Computed values

| Crystal | Space group | Functional | Remark | ΔH_mix relative to RbF (Fm-3m) and RbCl (Fm-3m) [meV atom⁻¹] |
|---|---|---|---|---|
| Rb4Cl3F | Pm-3m | PBE+D3 | doubtful: the cell and its end members may not have kept one structure | 68.11 |